formula, symmetry, case, method, remark, result
"aqueous cleavage of the Si-Si bond of SiF2-Si on an edge of a ten-atom cage cut from silicon and capped with H, as on a (100) face (a cluster model of silicon) by acid hydrolysis with H3O⁺", -, "microsolvated by 3 extra waters, 1 mol/L etchant, associative route", B3LYP-D4/C-PCM, "this method missed its lab check; rough, as its top isn't a saddle; probably too high, as the hydronium must stay beside the bond", free energy difference at 25 °C between the two points that fix the ωB97M-V barrier (upper minus lower) 154.9 kJ mol⁻¹
the first transition state in the aqueous cleavage of the Si-Ge bond of SiH(GeH3)(OH)-GeH3 (a cluster model of SiGe) by OH⁻ with N(CH3)4⁺, -, "3 further explicit waters, etchant at 1 mol/L, its parts already together, associative path; at this point: Si-O forms", ωB97M-V/SMD//B3LYP-D4, -, WBI(Si–Ge_leaving) 0.94; IAO partial charge of the central Si 0.81 e; IAO atomic charge on the departing Ge atom 0.17 e; Si-O WBO (bond being formed) 0.10
HZO (HfZrO₄), "Pc, #7", "tantalum-on-hafnium substitution complexed with interstitial hydrogen (Ta(Hf)–Hᵢ), spin-polarized, total moment 1 μB at charge state +1 and 0 μB at charge state 0, not the lowest-energy structure but a metastable one at charge state +1", HISS, one charge is never the lowest (negative U), offset ΔQ of the potential energy curve minima for charge states +1 and 0 4.60 amu^½ Å; maximum atomic displacement between charge states +1 and 0 0.96 angstrom
H-covered Si(100)-p(2×1) with all dimers doubly occupied (one H per dimer Si), -, "Co atom (in C2HCoO2; bonded to H and 2 C, and to 3 Si of the surface) of the adsorbed product of the step Si-H* + CoCp(CO)2 → Si-Co(CO)2* + CpH, surface coverage 0.85 nm⁻²", HSE06 ΔSCF on r2SCAN+rVV10 geometries, not checked against measurements; the product may have lower forms; less sure for a transition metal in a compound, core-level Co 2p3/2 binding-energy shift relative to Co bonded to 7 C in gaseous CoCp(CO)2 -2.39 eV
the reaction CoH(PF3)4(g) + 4 N2O(g) → Co(s) + 4 POF3(g) + 1/2 H2(g) + 4 N2(g), -, -, ωB97M(2) with measured sublimation enthalpies, the same calculation in ωB97M-V missed its lab check, enthalpy change of the reaction at 298 K -11.31 eV
"hydroxyl-terminated β-Ga₂O₃(010), 5.8 terminal OH and 5.8 bridging OH per nm²", -, "reaction O-H* + O-ZnEt* → (O)2Zn* + C2H6 (later ligand exchange; following O-H* + ZnEt2 → O-ZnEt* + C2H6; the grafted Zn is bonded to one O and two OH of the surface), periodic surface cell, 1.37 nm²", r2SCAN+rVV10, -, ZPE correction to the barrier -0.12 eV; change in zero-point energy on reaction to the separated products -0.02 eV
intermediate in the aqueous oxidation of the Si-Ge bond of Si(GeH3)2(OH)-GeH3 (a cluster model of SiGe) by H2O2 with F⁻, -, "3 further explicit waters, etchant at 1 mol/L, its parts already together, multistep oxidation; at this point: adduct", ωB97M-V/SMD//B3LYP-D4, -, WBI(Si–Ge_leaving) 0.91; IAO partial charge of the central Si 0.82 e; IAO atomic charge on the departing Ge atom 0.16 e
gaseous ZrF2Cl, -, name: chlorodifluorozirconium, binary-encounter-Bethe (BEB) theory on G0W0 levels//ωB97X-D3(BJ), not checked against measurements, Maxwellian electron-impact ionization rate coefficient at T_e = 2 eV 3e-16 m³/s; Maxwellian electron-impact ionization rate coefficient at T_e = 3 eV 2.1e-15 m³/s; Maxwellian electron-impact ionization rate coefficient at T_e = 5 eV 1.3e-14 m³/s; Maxwellian electron-impact ionization rate coefficient at T_e = 10 eV 6.6e-14 m³/s
"Mo(110), with half a layer of O in threefold hollows (2×1)", -, "reaction MoO2Cl2 → MoO2Cl* + Cl* (dissociative adsorption), 1.12 nm² cell", r2SCAN+rVV10, its electronic state is in doubt; other bonds change too, ZPE(TS) − ZPE(separated reactants) -0.01 eV
monoclinic HfO2, P21/c, "Ba on Hf's site next to interstitial Cu, charge 0, spin 1/2, about C1 symmetry, nucleus: Hf with 7 O at 2.05 to 2.30 Å, 3.8 Å from the atom with the most spin", hybrid DFT (HSE06), hardly checked against measurements for such a metal; the isotropic part lacks core polarization, principal component of A(¹⁷⁷Hf) with the smallest absolute value 4.32 MHz; intermediate-magnitude principal value of the ¹⁷⁷Hf hyperfine tensor 4.36 MHz; hafnium-177 hyperfine interaction tensor eigenvalue farthest from zero 7.32 MHz
reaction IrCp(CO)2* + O* → IrCp(CO)* + CO2* on Ir(111) precovered with 5.0 O per nm², -, cell cross-section 1.61 nm^2, harmonic transition-state theory on r2SCAN+rVV10//rev-vdW-DF2, "the same calculation in rev-vdW-DF2 missed its lab check on clean surfaces' barriers; an adsorbate's ring lies on the surface, and has nearly left its metal; may be too fast, as any rise to the separated fragments isn't counted", "log10 of the forward rate constant in s⁻¹ at 200 °C, per site at unit coverages -6.3; log10 of the forward rate constant in s⁻¹ at 300 °C, per site at unit coverages -2.8; log10 of the forward rate constant in s⁻¹ at 400 °C, per site at unit coverages -0.3"
gas-phase dissociative electron attachment e⁻ + BMe2(hfac) → BMe2 + hfac⁻, -, hfac: hexafluoroacetylacetonato, B2GP-PLYP-D3(BJ)//ωB97X-D3(BJ), not checked against measurements, thermochemical threshold E_th(0 K) 1.55 eV
Si2N2O, Cmc21, "Cr on Si's site, charge -2, spin 2, about C1 symmetry, nucleus: O with 1 Si at 1.58 Å and 1 Cr at 1.90 Å, 1.9 Å from the atom with the most spin", DD-PBE0 on HSE06 geometries, -, isotropic ¹⁷O HFCC 1.39 MHz; ¹⁷O dipolar hyperfine coupling T (A∥ = a_iso + 2T) 1.36 MHz; ¹⁷O quadrupole coupling constant -2.56 MHz; ∫(ρ↑ − ρ↓) dV over the atom's Voronoi cell 0.072 electrons
RuCl₂(CO)₃* → RuCl(CO)₃* + Cl* step on Al-terminated RuAl(100) at a C₂H₅ precoverage of 3.7 nm⁻², -, cell cross-section 1.07 nm^2, harmonic transition-state theory on RPBE//rev-vdW-DF2, "the layer rearranges into a higher form than its reference, and a lower one may exist; may be too fast, as any rise to the separated fragments isn't counted", "log10 of the rate constant of the forward reaction in s⁻¹ at 200 °C 6.6; log10 of the rate constant of the forward reaction in s⁻¹ at 300 °C 7.7; log10 of the rate constant of the forward reaction in s⁻¹ at 400 °C 8.4; log10 of the reactive sticking probability at 300 °C, assuming no blocking by the layer -1.0"
ZnTe (F-43m) with Li replacing 3.12% of the Zn atoms (5.6×10²⁰ cm⁻³), -, "periodic dopant array, charge state q = 0, cell fixed to the undoped r2SCAN+rVV10 lattice, no SOC", TASK on r2SCAN geometries, not checked against measurements, Fermi energy measured down from the top of the valence band in the dopant-free host with as many holes and a uniform neutralizing background 0.164 eV
amorphous InZnO_x (In/Zn = 1/3), -, "O atom (bonded to 1 In and 3 Zn; 2.53 Å from the defect) at interstitial H (charge -1; as H on metal; nearest metals Zn at 1.6 Å, Zn at 1.7 Å, Zn at 2.0 Å, Zn at 2.6 Å and Zn at 3.4 Å)", LAK on r2SCAN geometries, such values missed their lab check; a learned potential made the glass; usually not the lowest form at this charge, ¹⁷O quadrupolar coupling constant C_Q -0.73 MHz
polar orthorhombic (Pca21) HfO2 with Sn on 6.25% of the cation sites, -, "(111) film at +2% biaxial strain, one quasi-random Hf30Sn2O64 cell, uniform polarization reversal with the polar and spacer layers swapping roles", r2SCAN+rVV10, not checked against measurements, "polarization switching barrier 45.1 meV per formula unit; energy difference between the reversed and initial states at fixed dopant positions 0.0 meV per formula unit; c-axis spontaneous polarization, half the polarization change on switching 45.4 μC/cm²; out-of-plane P_s 25.9 μC/cm²"
amorphous InZnO_x (In/Zn = 5/1), -, "O atom (bonded to 4 In; 3.54 Å from the defect) at an O vacancy with one H 3.4 Å away (charge -1; as H on metal; the missing O was bonded to 3 In and 1 Zn; the metals nearest to the vacant site are In at 1.7 Å, In at 2.0 Å, In at 2.4 Å, In at 2.5 Å and Zn at 3.7 Å)", DFT (r2SCAN), "not checked against measurements; a learned potential made the glass; the structure isn't a minimum in HSE06; it may ionize in a larger cell; metals trap two of the electrons, and in HSE06 such forms are almost never as stable as charge +1; without the cell's charged background, about 0.2 eV higher per unit of positive charge; with the core hole its sign may differ", initial-state contribution to the O 1s binding energy shift from the average over O atoms in the defect-free film 0.01 eV; change in the atom's initial-state O 1s binding energy on introducing the defect 0.05 eV
one Ag atom inserted into an a-C:H network containing 36% hydrogen, -, "q = +1, mean over supercells", PBEsol on r2SCAN geometries, not checked against measurements; the glass is a bond-switching model, diffusion barrier for 10 Å of travel starting at the global-minimum site 1.51 eV
rutile TiO2, P42/mnm, "Rh on Ti's site, charge 0, spin 1/2, about C2h symmetry, nucleus: O with 3 Ti at 1.94 to 1.98 Å, 4.08 Å from the atom with the most spin, mean of 4 alike, the lower in isotropic coupling's size of 2 such", DD-PBE0 on HSE06 geometries, -, isotropic ¹⁷O HFCC -0.48 MHz; ¹⁷O dipolar hyperfine coupling T (A∥ = a_iso + 2T) -0.70 MHz; ¹⁷O quadrupole coupling constant 1.45 MHz; ∫(ρ↑ − ρ↓) dV over the atom's Voronoi cell 0.003 electrons
a free-standing (-111) film of 6 cation layers cut from monoclinic (P21/c) ZrO2, -, "with 2 H2O taken up on each face, doped with 2 N for O and 1 O vacancy per 44 Å² cell, dopants in the outermost cation layer", LDA on r2SCAN+rVV10 geometries, not checked against measurements, "energy of solution of nitrogen from NH₃, releasing H₂O 1.251 eV per N"
clean alpha-Al₂O₃ (1-102), -, "ordered monolayer of the sulfonic acid C12H26O3S (R-SO3H → RSO3* + H*, R = dodecyl, H* on a surface anion)", BEEF-vdW on rev-vdW-DF2 geometries, "not checked against measurements; a small difference, which magnifies errors", "reaction energy ΔE_r per molecule inserted into the monolayer (from 2.74 to 4.11 molecules/nm², negative if downhill) -3.7 eV"
"4H-SiC(0001), with one OH on each top Si atom", -, "band of the Si-O stretch of OH bonded to Si (3 modes per cell) at the reacting site before the step O-H* + SiMe3(NMe2) → O-SiMe3* + HNMe2, 1.0 nm² cell", rev-vdW-DF2, an idealized termination, avg. bond length (stretching bonds) 1.670 angstrom
the gas-phase dissociative electron attachment e⁻ + La(NH2)(OEt)2 → La(NH2)(OEt) + OEt⁻, -, -, ωB97M-V//ωB97X-D3(BJ), not checked against measurements, thermochemical threshold E_th(0 K) 3.16 eV
InAs (F-43m) with B on 1.56% of the In sites (2.8×10²⁰ cm⁻³), -, "periodic array of neutral dopants, at the undoped r2SCAN+rVV10 lattice", DFT (r2SCAN), not checked against measurements, mean stress-free linear lattice strain -0.328 %; relative change in lattice parameter per unit dopant concentration -11.82 Å^3; theoretical bandgap shift caused solely by the dopants' lattice strain 0.054 eV
α-In₂Se₃-type Ga₂SeTe₂ monolayer ordered Te-Ga-Se-Ga-Te upward, -, "initialized polar with the tetrahedrally coordinated metal underneath the octahedrally coordinated one, then relaxed", HSE06 on r2SCAN+rVV10 geometries, not checked against measurements; the polar form has no barrier to reversal; another form is lower than the polar one, theoretical band-gap energy 1.2 eV
amorphous In-Zn oxide (In:Zn = 2:1), -, "O atom (bonded to 3 In; 1.83 Å from the defect) at an O vacancy holding two H (charge +2; as one H on metal and a hydroxyl; the missing O was bonded to 4 In; nearest metals In at 1.9 Å, In at 2.0 Å, In at 2.4 Å, In at 2.6 Å and In at 3.3 Å)", LAK on r2SCAN geometries, such values missed their lab check; a learned potential made the glass; includes a lasting rearrangement of the glass, ¹⁷O quadrupolar coupling constant C_Q 3.55 MHz
a 2-atom Nb cluster on α-cristobalite SiO2(101) with 4.9 F per nm², -, lowest heaped or upright form, r2SCAN+rVV10, -, "shortest intracluster Nb–Nb distance 2.08 angstrom; d_min(F_surf) 2.63 angstrom; Bader net charge on the supported cluster (positive = electron-deficient) 0.23 e; sum of the Hirshfeld spin moments of the cluster atoms 0.1 μ_B; binding energy of the cluster to the surface, relative to the free cluster in the same frozen geometry (positive if bound) 0.38 eV"
additional N atom in a-Mo₂C, -, averaged over cells, r2SCAN on a learned potential's geometries, a learned potential made the glass, mean hop length along the easiest endless path 1.3 angstrom
"N-substituted 4H-SiC (P63mc, dopant concentration 3.8×10²⁰ cm⁻³, 0.781% of Si positions)", -, "periodic array of neutral dopants, site beside 4 C (quasi-cubic), at the undoped r2SCAN lattice, second-lowest competing form, moved to the site beside 4 C (hexagonal), site symmetry 3m", DFT (r2SCAN), not checked against measurements, energy relative to the preferred form with site symmetry m 0.05 eV; average N nearest-neighbor distance 1.809 angstrom; minimum nearest-neighbour distance of N 1.602 angstrom; d_max(N–NN) 2.430 angstrom; displacement of the N atom from its ideal lattice site 0.34 angstrom; net magnetisation per impurity atom 1 μ_B
Al6Re, Cmcm, 0.2 at.% excess Al, RPBE + dilute-defect thermodynamics, the same calculation in r2SCAN missed its lab check on diffusion in compounds; a lower path may exist; may depend on the cell's size, "effective diffusion activation energy parallel to c at 300 °C, divacancy mechanism, including formation and migration terms 3.57 eV"
outward diffusion of N at the ferromagnetic Ni(111) surface, -, "the most weakly bound atom of an adsorbed layer of 4.2 N atoms/nm² (2 per cell), with the others left on the surface, from its most stable site up to 2.15 Å deep to that on the surface", rev-vdW-DF2 + harmonic transition-state theory, not checked against measurements; the saddle leads to a state with another adatom moved, log₁₀ rate constant (s⁻¹) at 200 °C 8.2; log₁₀ rate constant (s⁻¹) at 300 °C 9.1; log₁₀ rate constant (s⁻¹) at 400 °C 9.7